Computed values

B at the Σ3 (111)[1-10] symmetric tilt grain boundary of bcc Mo, 0.69 nm² per solute atom by RPBE (remark: the same calculation in r2SCAN missed its lab check) → minimum segregation energy over all sites, relative to an interstitial site in bulk Mo (negative if bound) -2.51 eV